{"compound": "Sn2Pb2Se3Te", "space_group": "No. 47", "method": "PBE", "crystallographic density D_x [g/cm³]": 6.965, "avg. NN distance r_NN [angstrom]": 3.082, "a-axis length [angstrom]": 4.398, "b-axis length [angstrom]": 6.261, "lattice constant c [angstrom]": 8.800, "Pb-site bond length averaged over the 6 nearest neighbours [angstrom]": 3.117}